DFT results

Crystal & Space group & System & Functional & Remark & Result \\
\hline
C10H6Cl2AuI4N2 & P-1 & -3% biaxial strain in the (001) plane, other dimensions held & rVV10 & - & DOS near E$_{F}$ (about ±0.4 eV) 0.113 states/eV per atom \\
NbIr & Pnma & - & vdW-DF-cx & - & DOS near E$_{F}$ (about ±0.4 eV) 0.740 states/eV per atom \\
Zr$_{2}$CrWTa$_{4}$C$_{8}$ & P$\bar{1}$ & - & DFT (r2SCAN) & - & DOS near E$_{F}$ (about ±0.4 eV) 0.297 states/eV per atom; degree of spin polarisation around E$_{F}$ -1.83 %; largest local magnetic moment (spin contribution) 2.386 μ_B \\
NbCu$_{2}$CoAl$_{2}$ & Pmma & +2% uniaxial strain along [010], other dimensions held & DFT (r2SCAN) & - & DOS near E$_{F}$ (about ±0.4 eV) 0.555 states/eV per atom; total energy per atom referenced to zero strain 3.464 meV per atom; axial stress under uniaxial loading (tensile positive) 3.833 GPa \\
Ag2ZnSnS4 & P2 & - & DFT-PBEsol & - & DOS near E$_{F}$ (about ±0.4 eV) 0.298 states/eV per atom; energy relative to the P$\bar{4}$2c ordering 102.5 meV per atom \\
V$_{3}$SnO$_{8}$ & P2 & - & DFT-PBEsol & - & DOS near E$_{F}$ (about ±0.4 eV) 0.438 states/eV per atom; degree of spin polarisation around E$_{F}$ 88.37 %; largest local magnetic moment (spin contribution) 1.127 μ_B \\
IrPb & Cmcm & - & DFT (r2SCAN) & - & DOS near E$_{F}$ (about ±0.4 eV) 0.545 states/eV per atom \\
Co$_{2}$Ge$_{3}$Si & Aem2 & - & DFT (r2SCAN) & - & DOS near E$_{F}$ (about ±0.4 eV) 0.356 states/eV per atom \\
Ba3TaTi2O9 & P-3m1 & - & DFT (LDA) & - & DOS near E$_{F}$ (about ±0.4 eV) 0.213 states/eV per atom \\
Ta$_{2}$Cr$_{2}$AlC$_{3}$ & P6$_{3}$/mmc & +1% biaxial strain in the (0001) plane & DFT (r2SCAN) & - & DOS near E$_{F}$ (about ±0.4 eV) 0.241 states/eV per atom; degree of spin polarisation around E$_{F}$ -5.95 %; largest local magnetic moment (spin contribution) 1.737 μ_B \\
Mo$_{2}$CrRuN$_{4}$ & P$\bar{3}$m1 & P-3m1 order with 9% unlike pairs & r2SCAN+rVV10 & - & DOS near E$_{F}$ (about ±0.4 eV) 0.669 states/eV per atom; ΔE relative to the P$\bar{3}$m1 ordered structure (18% unlike pairs) 100.8 meV per atom \\
Ag3Rh3Ir6Al4 & Cm & at 2 GPa & DFT-PBEsol & - & DOS near E$_{F}$ (about ±0.4 eV) 0.851 states/eV per atom \\
YAgAl & Pnma & - & HSE12s & - & DOS near E$_{F}$ (about ±0.4 eV) 0.483 states/eV per atom; relative energy vs. the Imm2 polymorph 25.87 meV per atom \\
CrAg$_{4}$ & P$\bar{1}$ & on the lattice of CrPt4 & DFT (r2SCAN) & - & DOS near E$_{F}$ (about ±0.4 eV) 0.351 states/eV per atom; largest local magnetic moment (spin contribution) 3.541 μ_B \\
HfRhP & Pnma & +3% biaxial strain in the (001) plane & TM & doubtful & DOS near E$_{F}$ (about ±0.4 eV) 0.246 states/eV per atom \\
CeFe2Ga3 & P6/mmm & - & r2SCAN+SOC & doubtful & DOS near E$_{F}$ (about ±0.4 eV) 1.131 states/eV per atom; largest local magnetic moment (spin contribution) 2.536 μ_B; maximum magnitude of the site-projected orbital moment 0.318 μ_B \\